{"compound": "Y3Mg", "space_group": "Pm-3m, #221", "method": "OFR2", "density of states within about 0.2 eV of the Fermi level [states/eV per atom]": 1.613, "mean Fermi velocity [10⁵ m/s]": 2.048}